First-principles data

Compound, Case, Functional, Remark, Result
amorphous InGaZnO4, "Ga atom (bonded to 4 O; 2.96 Å from the defect) at an O vacancy (charge 0; the missing O was bonded to 1 In and 2 Ga; nearest metals Ga at 1.9 Å, In at 2.2 Å, Ga at 3.0 Å, In at 3.0 Å and Zn at 3.5 Å)", r²SCAN, such values missed their lab check; a learned potential made the glass; includes a lasting rearrangement of the glass, ⁷¹Ga quadrupolar coupling constant C_Q -26.5 MHz; quadrupolar asymmetry parameter η_Q 0.73
a-Ga₂O₃, "Ga atom (bonded to 5 O at 1.89 to 2.04 Å) (the higher in coupling of 2 such), melt-quench model no. 3, without defects", LAK on r2SCAN geometries, such values missed their lab check; a learned potential made the glass, ⁷¹Ga quadrupolar coupling constant C_Q 22.6 MHz
amorphous phase of In-Ga-Zn-O with 1:4:1 cation stoichiometry, "Ga atom (bonded to 4 O; 2.86 Å from the defect) at an O vacancy holding one H (charge +1; as H on metal; the missing O was bonded to 1 In and 2 Ga; nearest metals Ga at 1.9 Å, In at 2.5 Å, Ga at 2.9 Å, Ga at 2.9 Å and Ga at 3.3 Å)", LAK on r2SCAN geometries, such values missed their lab check; a learned potential made the glass, ⁷¹Ga quadrupolar coupling constant C_Q 56.4 MHz
amorphous In-Ga-Zn oxide (In:Ga:Zn = 1:1:2), "Ga atom (bonded to 4 O; 3.40 Å from the defect) at an O vacancy (charge +2; the missing O was bonded to 1 In and 3 Zn; nearest metals In at 2.1 Å, Zn at 2.3 Å, Zn at 2.5 Å, Zn at 2.8 Å and Ga at 3.4 Å)", LAK on r2SCAN geometries, such values missed their lab check; a learned potential made the glass, ⁷¹Ga quadrupolar coupling constant C_Q -9.3 MHz
non-crystalline Ga-Zn oxide of metal composition Ga:Zn = 1:5, "Ga atom (bonded to 4 O; 3.84 Å from the defect) at an O vacancy (charge 0; the missing O was bonded to 1 Ga and 3 Zn; nearest metals Zn at 1.3 Å, Zn at 1.6 Å, Zn at 1.8 Å, Ga at 2.3 Å and Zn at 3.3 Å)", HSE06 on r2SCAN geometries, "such values missed their lab check; a learned potential made the glass; the sign means little, as η is near 1", ⁷¹Ga quadrupolar coupling constant C_Q -4.7 MHz
amorphous In-Ga-Zn oxide (In:Ga:Zn = 1:3:6), "Ga atom (bonded to 4 O at 1.80 to 1.91 Å), defect-free, quenched sample 1", r2SCAN with semicore states, such values missed their lab check; a learned potential made the glass, ⁷¹Ga quadrupolar coupling constant C_Q 17.6 MHz
amorphous phase of In-Ga-Zn-O with 3:1:2 cation stoichiometry, "Ga atom (bonded to 5 O; 3.18 Å from the defect) at an O vacancy holding two H (charge +2; as one H on metal and a hydroxyl; the missing O was bonded to 2 In and 1 Ga; nearest metals In at 2.1 Å, In at 2.4 Å, Ga at 2.4 Å, Ga at 3.2 Å and Zn at 3.5 Å)", HSE06 on r2SCAN geometries, such values missed their lab check; a learned potential made the glass, ⁷¹Ga quadrupolar coupling constant C_Q -20.0 MHz
non-crystalline Ga-Zn oxide of metal composition Ga:Zn = 1:1, "Ga atom (bonded to 4 O at 1.77 to 1.90 Å), melt-quench model no. 2, without defects", LAK on r2SCAN geometries, such values missed their lab check; a learned potential made the glass, ⁷¹Ga quadrupolar coupling constant C_Q -16.9 MHz